Compound	Space group	System	Functional	Remark	Result
aluminum arsenide	-	migration of the Zn_Al–V_Al pair, path: the lowest for long-range travel, charge -4	PBEsol	the pair may not be bound; a rival form or path lies close; not checked against measurements	minimum eigenvalue of ΔPij = Pij(saddle) − ⟨Pij(ground state)⟩, averaged over orientations, P being the elastic dipole tensor (positive for expansion) -2.4 eV; intermediate principal value of the saddle-point elastic dipole tensor relative to the orientation-averaged ground state (positive = expansive) -0.4 eV; maximum eigenvalue of the elastic dipole difference P_saddle − ⟨Pgs⟩, with ⟨ ⟩ the average over orientations (positive = expansive) 3.5 eV
α-quartz silica	P3₂21, #154	S_O–C_Si pair, charge +1, spin 1/2, about C1 symmetry, nucleus: O with 2 Si at 1.61 Å, 2.88 Å from the atom with the most spin	HSE06	-	isotropic hyperfine parameter a for ¹⁷O -8.85 MHz; anisotropic ¹⁷O hyperfine coupling constant b (A∥ = a + 2b) -5.32 MHz; CQ(¹⁷O) -4.82 MHz; asymmetry parameter η 0.22; net spin within the atom's Voronoi cell 0.031 electrons; s-orbital spin population in the atom's PAW sphere 0.001 electrons
amorphous In-Ga-Zn-O (In:Ga:Zn = 1:1:4)	-	Zn atom (bonded to 4 O; 2.75 Å from the defect) at interstitial H (charge -1; as a hydroxyl; nearest metals Zn at 2.5 Å, Zn at 2.5 Å, Zn at 2.5 Å, Zn at 2.8 Å and Ga at 3.2 Å)	HSE06 on r²SCAN geometries	such values missed their lab check; a learned potential made the glass; it may ionize in a larger cell; metals trap two of the electrons, and in HSE06 such forms are almost never as stable as charge +1	QCC C_Q for Zn-67 -18.8 MHz
Zn_Hf near the a-HfO₂/a-InGaZnO₄ interface	-	8-coordinated site (all O) in amorphous HfO₂, 0.5 Å away from interface 2	HSE06	one site in one model; this method missed its lab check	isotropic part of the 17O hyperfine tensor at the atom with the largest spin, charge state -1 -71.0 MHz